Simulation summary

triclinic CaVF6 (P-1)
functional: r²SCAN+U
shortest V–F bond length: 1.84 Å
shortest Ca–F bond length: 2.24 Å

tetragonal MnFe4SiB2 (I4/mcm)
functional: r2SCAN
shortest B–B distance: 1.88 Å
shortest Fe–B bond length: 2.15 Å
shortest Mn–B bond length: 2.22 Å
shortest Fe–Si bond length: 2.36 Å

elpasolite Rb2NaYF6
functional: r2SCAN
shortest Y–F bond length: 2.16 Å
shortest Na–F bond length: 2.25 Å
shortest Rb–F bond length: 3.12 Å

matlockite (PbClF) (P4/nmm)
functional: r2SCAN
shortest Pb–F bond length: 2.53 Å
shortest Pb–Cl bond length: 3.09 Å

Ba2YIrO6 (Fm-3m)
functional: r2SCAN
shortest Ir–O bond length: 1.96 Å
shortest Y–O bond length: 2.21 Å
shortest Ba–O bond length: 2.96 Å

hexagonal Ba4Zn3F14 (P-62m)
functional: r2SCAN
shortest Zn–F bond length: 1.95 Å
shortest Ba–F bond length: 2.60 Å

tetragonal Ag2MgSiS4 (I-42m)
functional: r2SCAN
shortest Si–S bond length: 2.14 Å
shortest Mg–S bond length: 2.48 Å
shortest Ag–S bond length: 2.54 Å

orthorhombic LiTeI4 (Cccm)
functional: r²SCAN+rVV10
shortest Te–I bond length: 2.93 Å
shortest Li–I bond length: 2.97 Å